According to r²SCAN, the (0001) facet of TlHg₄Pd₃Na (space group P6/mmm, hexagonal) has a surface energy of 0.47 J/m2. At the r²SCAN level, the (331) facet of BeZn₃Se₄ (space group P4̄3m, cubic) shows a surface energy of 0.61 J/m2. At the r2SCAN+rVV10 level, In₄Te₂Se (space group Pnnm, orthorhombic) shows a density of 6.19 g/cm³ and a cohesive energy of 3.04 eV/atom. At the r²SCAN level, AlB2-type tungsten diboride (NM calculation) shows a density of 13.00 g/cm³, a cohesive energy of 6.83 eV/atom and a states at Fermi level of 0.429 per eV per atom. Experiment gives WB2 (hexagonal) a density of 12.75 g/cm³. At the r2SCAN with the gap of HSE06, with independent particles level, Rh₄ZrSc₃SbTe₃ (space group P4̄2m, tetragonal) shows a film's extinction coefficient k at 365 nm of 2.37 and a film's refractive index n at 365 nm of 3.72. According to r2SCAN+rVV10, ZnHgGeS₄ (space group I4̄, tetragonal) has a volume of 22.7 Å³/atom. At the r²SCAN level, the (103) facet of Mo₃Ta (space group P4/mmm, tetragonal) shows a work function of 4.28 eV. At the r2SCAN+rVV10 level, the (0001) surface of Cu3AsS3 (space group R3c) shows a surface energy of 0.60 J/m2.